{"formula": "bare W(110) surface", "case": "reaction HfI4 → HfI3* + I* at a full inhibitor layer of aniline (bound by aniline → C6H6N* + ½ H2; 2.7 per nm²), simulation cell cross-section 1.48 nm²", "xc": "r2SCAN+rVV10", "reacting Hf-I distance at the transition state [Å]": 3.18, "reacting Hf-W distance at the transition state [Å]": 4.59, "reacting I-W distance at the transition state [Å]": 3.89}